Calculated properties

| crystal | system | functional | remark | result |
|---|---|---|---|---|
| substitutional Ga impurity (Ge or Si site) at the Si0.75Ge0.25-on-Si(001) interface | areal density 1.69 × 10¹⁴ cm⁻² | HSE06 | the alloy is an ordered stand-in | energy change on moving the impurity from bulk silicon to the interface -0.17 eV; segregation energy E_seg from the Si0.75Ge0.25 interior 0.04 eV; partition energy in Si0.75Ge0.25 relative to Si -0.21 eV |
| N in place of Sb at the interface of InAs on GaSb(001) | 0.66×10¹⁴ per cm² | r2SCAN | - | segregation energy E_seg from the GaSb interior -0.38 eV; change in band lineup (InAs minus GaSb) 0.04 eV |
| Ga in place of Si at the interface of NiSi2(111) on Si(111), type A | 1.95×10¹⁴ per cm² | r2SCAN | an idealized interface; this method failed its lab check | energy change on moving the impurity from bulk silicon to the interface -0.63 eV; segregation energy E_seg from the NiSi2 interior 0.45 eV; partition energy in NiSi2 relative to Si -1.08 eV; electron Schottky barrier height shift, doped minus undoped 0.06 eV |
| O interstitial at the interface between the Ge layer and the underlying Si0.25Ge0.75(001) | areal density 1.59 × 10¹⁴ cm⁻² | HSE06 | the alloy is an ordered stand-in | segregation energy E_seg from the Si0.25Ge0.75 interior 0.02 eV; energy change on moving the impurity from bulk germanium to the interface -1.80 eV; E(solute in Ge) − E(solute in Si0.25Ge0.75) 1.83 eV; change in band lineup (Ge minus Si0.25Ge0.75) -0.06 eV |